Computed values

Tl2ReBr6 (P-1)
functional: r2SCAN+rVV10
E_form: -0.7 eV atom⁻¹

YPd6Ge4 (P-6m2)
functional: r2SCAN
mean imaginary part of the interband dielectric function from 800 to 2500 nm: 35

BaCu2Al (R-3m)
functional: r2SCAN
E_form: -0.2 eV atom⁻¹

Mg2Ni5B2As (P4/mbm)
functional: r2SCAN
optical absorption per unit volume of a small spherical particle in water between 400 and 700 nm: 19 μm²/μm³
optical absorption per unit volume of a small spherical particle in water between 700 and 1350 nm: 6.1 μm²/μm³